Formula	Symmetry	System	Method	Work function [eV]
RhPdZnGa	P4mm, tetragonal	(110) surface, 8.6 Å film	LDA	5.14